According to RPBE, a (010)-oriented ε-Ag<sub>3</sub>Sn surface (Pmmn, #59) has a work function φ of 4.1 eV.
At the DFT-r2SCAN level, Ba<sub>2</sub>Pd<sub>6</sub>Si (Immm, #71) shows a formation enthalpy of -0.6 eV atom⁻¹.
According to RPA, on RPBE's structures, a (0001)-oriented Pt<sub>3</sub>Te<sub>2</sub> surface (R32, #155) has a RPA adsorption energy of O of 1.05 eV.
At the DFT-r2SCAN level, Zr<sub>3</sub>Si<sub>2</sub> (P6<sub>3</sub>mc, #186) (treated as non-magnetic) shows a volumetric mass density of 5.74 g/cc, an energy of cohesion of 6.14 eV atom⁻¹ and a density of states at the Fermi level of 0.524 per eV per atom. Experimentally, Zr3Si2 (tetragonal, P4/mbm) has a density of 5.9 g/cm³ (theoretical density).
According to DFT-r2SCAN, La<sub>3</sub>O<sub>4</sub>I (P4/mmm, #123) has a rigidity modulus of 28.4 GPa and an E of 73.1 GPa.
At the DFT-r2SCAN level, a (111)-oriented CaWN<sub>2</sub> surface (P2<sub>1</sub>/m, #11) shows a surface energy σ of 0.9 J m-2.
According to r²SCAN+rVV10, AlSbO4 (P-421m) has a rigidity modulus of 132 GPa and an E of 332 GPa.
At the DFT-HSE06 level, AlGeTe (P-3m1, #164) shows a computed min. direct gap of 1.54 eV and a computed SOC-corrected band gap of 1.19 eV.
According to r²SCAN+rVV10, Cs<sub>2</sub>MnSe<sub>2</sub> (P2/m, #10) has a formation enthalpy of -1.3 eV atom⁻¹.
According to DFT-r2SCAN, a (100)-oriented SrAgCuSiTe<sub>4</sub> surface (I-4, #82) has an IP of 4.8 eV.
According to DFT-r2SCAN, a (0001)-oriented V<sub>2</sub>CdC surface (P-3m1, #164) has a surface energy σ of 0.6 J m-2.
According to HSEsol, pyrite-type magnesium ditelluride has a computed min. direct gap of 1.81 eV, a computed SOC-corrected band gap of 1.71 eV, a volumetric mass density of 5.43 g/cc and an E<sub>hull</sub> (compound itself excluded from the hull) of -45 meV per atom.
At the r²SCAN+U ΔSCF, scaled to measurement level, Gd2B4O9 (P-1) shows an estimated lowest 4f→5d absorption energy of Ce³⁺ of 4.06 eV.
According to DFT-r2SCAN, a (01-15)-oriented LaYI<sub>2</sub>Cl<sub>4</sub> surface (R32, #155) has a surface energy σ of 0.1 J m-2.
At the DFT-r2SCAN level, orthorhombic tritantalum pentanitride shows a compression modulus of 259 GPa.
At the r²SCAN+rVV10 level, SnRuTe (P21/c) shows a formation enthalpy of -0.3 eV atom⁻¹.
At the DFT-r2SCAN level, LaTa<sub>4</sub>O<sub>12</sub> (Im-3m, #229) shows a volumetric mass density of 7.16 g/cc, an E<sub>hull</sub> (compound itself excluded from the hull) of 104 meV per atom, an energy of cohesion of 7.18 eV atom⁻¹ and a density of states at the Fermi level of 0.20 per eV per atom.
At the r²SCAN+rVV10 level, the (01-12) surface of UN (R-3m) shows a surface energy σ of 1.8 J m-2.
According to DFT-r2SCAN, the (001) surface of Au2Al3Pb (P4/nmm) has a work function φ of 3.5 eV.
At the DFT-r2SCAN level, CuIrO<sub>2</sub> (R-3m, #166) shows a rigidity modulus of 44 GPa and an E of 124 GPa.
According to r²SCAN+U, Ba<sub>2</sub>NiNbO<sub>6</sub> (Fm-3m, #225) has a rigidity modulus of 69 GPa and an E of 178 GPa.
At the DFT-r2SCAN level, CaAl (Cmcm, #63) shows a formation enthalpy of -0.3 eV atom⁻¹.
According to DFT-r2SCAN, Li<sub>2</sub>HgCl<sub>4</sub> (Cmmm, #65) has an electronic contribution to the dielectric constant from r2SCAN of 3.38.
According to DFT-r2SCAN, a (101)-oriented CaNiAs surface (Pnma, #62) (remark: on (101), N next to Ca, H to Ca and Ni) has a dissociation barrier of adsorbed NH<sub>3</sub> (r2SCAN) of 0.68 eV and a transition-state (TS) energy for NH<sub>3</sub> splitting at the r2SCAN level of -0.09 eV.